Simulation summary

LaTi5Al4 (P4/mmm) by GGA-PBEsol -> DOS within ~0.2 eV of EF 1.207 states/eV per atom